{"formula": "gas-phase silylation MoCp2Cl2 + SiH4 → Mo(SiH3)CpCl2 + CpH", "xc": "ωB97X-D3(BJ)", "Mo-Si bond length in the first product (bond formed by the reaction) [Å]": 2.50, "Mayer bond order (MBO) of the newly formed Mo–Si bond in the first product": 0.93, "Hirshfeld partial charge on the Mo atom of the first product [e]": 0.44, "interatomic distance R(H-C) of the newly created bond in the second product [Å]": 1.11, "Mayer's bond order for the new hydrogen-carbon bond in the second-listed product": 0.92}